First-principles data

We ran r2SCAN meta-GGA on L12 Pd3Au (Pm-3m) and found that its ΔE$_{f}$ is -0.06 eV/atom.